Simulation summary

PbAc2I2 (lead actinium iodide) in R-3m
functional: hybrid DFT (HSE06)
computed E_gap: 0.73 eV

Ba2B2O5 in P21/c
functional: hybrid DFT (HSE06)
computed E_gap: 5.74 eV

cubic perovskite SrSiO3
functional: hybrid DFT (HSE06)
computed E_gap: 4.73 eV

Sr2Ca2Sb2O in I4/mmm
functional: hybrid DFT (HSE06)
computed E_gap: 1.43 eV

CuBeGaSe3 (copper beryllium gallium selenide) in Cc
functional: hybrid DFT (HSE06)
computed E_gap: 1.85 eV

Ho4PtGa12 intermetallic in Im-3m
functional: DFT (r2SCAN)
remark: 4f levels left out
computed E_gap: 0.00 eV

BaMn2Ru4O11 (barium manganese ruthenium oxide) in P63mc
functional: DFT (r2SCAN)
computed E_gap: 0.00 eV

BeSnSb2 (beryllium tin antimonide) in I-42d
functional: HSEsol
computed E_gap: 0.51 eV

RbNaPbO3 (rubidium sodium lead oxide) in Cmcm
functional: DD-r²SCANH with spin-orbit coupling
computed E_gap: 3.73 eV

C6H14N4 in C2/c
functional: hybrid DFT (HSE06)
computed E_gap: 4.22 eV

Ga2AlAsSe3 in Cm
functional: hybrid DFT (HSE06)
computed E_gap: 1.38 eV

SrZr(PO4)2 in P-1
functional: G0W0 with spin-orbit coupling
computed E_gap: 7.46 eV

As2Te2S in C2/m
functional: G0W0 with spin-orbit coupling
computed E_gap: 0.89 eV

β-Co2SiO4
functional: hybrid DFT (HSE06)
computed E_gap: 3.91 eV

Mg3MnTe4 (magnesium manganese telluride) in I-42m
functional: hybrid DFT (HSE06)
computed E_gap: 3.16 eV

MnC4H2N8·6H2O in P-1
functional: r²SCAN+rVV10
computed E_gap: 0.49 eV